Calculated properties

breaking of the silicon–germanium bond of SiH2(OH)-GeH3, a cluster mimicking SiGe, by the F⁻ anion with the NH4⁺ cation in water, 3 additional explicit water molecules, 1 M preassociated etchant, associative pathway / ωB97M-V/SMD//B3LYP-D4 (remark: this method missed its lab check; ωB97M-V's barriers for Ge and SiGe are far above those from measured etch rates) / contribution of the gas-phase electronic energy to Δ‡G at T = 25 °C -23.9 kJ/mol / ΔΔG‡_solv (continuum model, 25 °C) 2.7 kJ/mol / ΔZPE‡ at 25 °C 8.4 kJ/mol / thermal contribution to the activation enthalpy (excluding zero-point energy) at 25 °C 0.6 kJ/mol / activation entropy term −TΔS‡ at 25 °C 49.7 kJ/mol
[PbBr(H2O)4]⁺ cation in water, roughly square pyramidal, singlet / ωB97M-V/SMD//B3LYP-D4 with no outer waters / IAO partial charge of Pb 1.21 e / Br ligand charge (IAO) -0.65 e / average H2O ligand charge (IAO) 0.11 e / IAO charge on the most positive H 0.428 e
TMS-functionalized α-cristobalite SiO2(101) with 2.4 O-TMS and 2.4 OH per nm², surface O atom (bonded to H and Si, and to Mo of the adsorbate; 3.4 Å below the adsorbate-free surface's top heavy atom) beside intact adsorbed MoCl5, areal coverage of 0.61 per square nanometer / r2SCAN on r2SCAN+rVV10 geometries (remark: one of several forms of this termination) / O Bader charge (ground state) -1.46 e / QTAIM charge of O in the presence of the core hole, including the hole's charge -0.92 e
melt-quenched amorphous InGaZnO4 (quench rate 270 K/ps), O atom (neighbours Zn at 2.05 Å (which has 4 O), In at 2.13 Å (5 O), In at 2.14 Å (5 O), In at 2.24 Å (5 O)), defect-free, melt-quenched sample 8, broadened by 1 eV, energy scale aligned to the experimental peak of ZnO / LAK with a full core hole on r2SCAN geometries (remark: such values missed their lab check; a learned potential made the glass) / O K-edge onset energy (σ = 0.25 Mb) 531.87 eV / centre of gravity of the oxygen K-edge X-ray absorption spectrum over 528–548 eV 537.98 eV / O K-edge NEXAFS peak position (1st of 3) 533.2 eV / O K-edge XAS peak position (peak 2 of 3) 538.2 eV / O K-edge photoabsorption peak location (no. 3 of 3) 542.7 eV
cubic indium sesquioxide, Ga_In–F_i pair, most stable configuration of each charge state / DFT-HSE06 (remark: not checked against measurements) / relaxation volume in charge state 0 -0.2 Å3
wurtzite gallium(III) nitride, Fe_Ga–In_Ga pair, charge 0, spin 5/2, about Cs symmetry, nucleus: In with 4 N at 2.10 to 2.11 Å, part of the defect, 3.21 Å from the atom with the most spin / DFT-HSE06 (remark: the isotropic part lacks core polarization) / isotropic part of the ¹¹⁵In hyperfine interaction 6.72 MHz / axial component of the ¹¹⁵In hyperfine tensor, (A∥ − a_iso)/2 1.53 MHz
elemental silver (Ag) (Fm-3m), Hf diffusion by exchange with a vacancy, substitutional on the Ag site, paired with V_Ag / PBEsol on r2SCAN geometries (remark: not checked against measurements) / migration energy for three-dimensional diffusion 1.00 eV / highest transition-state energy among the impurity hops, referenced to the ground-state impurity–vacancy complex 1.00 eV / solute–vacancy binding energy (positive = attractive) -0.06 eV
tantalum arsenide (TaAs) (I41md), self-supporting film (orientation (001), thickness 4.1 nm), 28-atomic-layer slab, asymmetrically terminated with tantalum on top, at 300 K, conduction along the high-conductance in-plane <100> axis / PBEsol on rescaled r2SCAN geometries (remark: not checked against measurements; the relaxation wasn't fully converged) / ballistic-limit G/W 10.3 G₀/nm / ballistic conductance normalised to cross-sectional area 0.195 ×10¹⁵ S/m² / specific ballistic conductance (G/A) divided by its bulk value 4.81 / conductivity normalised by its bulk value at the same constant τ 3.59 / majority-spin fraction of the ballistic conductance 52 %
HfZrO4 (Pc), Al on Zr's site next to Ti on Hf's site, polar orthorhombic phase, Hf and Zr in alternate (001) planes, charge -2, spin 1/2, about C1 symmetry, nucleus: Ti with 6 O at 2.02 to 2.20 Å, part of the defect and with the most spin / r2SCAN on HSE06 geometries / ∫(ρ↑ − ρ↓) dV over the atom's Voronoi cell 0.867 electrons
gas-phase reaction of CoCl2 with SiH2Cl2 giving the oxidative-addition product Co(SiH2Cl)Cl3 / ωB97M-V//ωB97X-D3(BJ) (remark: this method missed its lab check on transition metals' reaction enthalpies; a species has a lower, rearranged form; a species is a high-lying sextet, not what would really form) / ΔH_r(T = 298 K) 297.3 kJ/mol / molar Gibbs energy change on reaction at 100 °C and a pressure of 1 bar 341.7 kJ/mol / molar Gibbs energy change on reaction at 200 °C and a pressure of 1 bar 354.7 kJ/mol / molar Gibbs energy change on reaction at 300 °C and a pressure of 1 bar 367.6 kJ/mol / molar Gibbs energy change on reaction at 400 °C and a pressure of 1 bar 380.5 kJ/mol
β-Si3N4 (P63/m), B on Si's site next to Si on N's site, on the N site with 3 Si neighbours at a mean 1.73 Å, net spin 0 μB at charge 0 and 1 μB at charge -1 / r2SCAN + one-dimensional multiphonon theory with HSE06 coupling (remark: the same atoms are lower as another defect; one charge is never the lowest (negative U); such values missed their lab check badly, and real capture can be far faster) / direct multiphonon electron capture cross-section at room temperature, charge state 0 3.6e-14 cm²
3C-silicon carbide (F-43m), point defect Cu_C, neutral charge state, spin moment 3 μ_B, defect density 1×10²⁰ cm⁻³ / r2SCAN + T-matrix and Boltzmann transport (remark: this method missed its lab check; leaves out scattering by the defect's spin or reorientation; may not be converged in the phonon mesh) / κ_L (300 K, defect mass perturbation only) 256 W/mK / lattice thermal conductivity κ_L at room temperature including only the force-constant perturbation of the defect 270 W/mK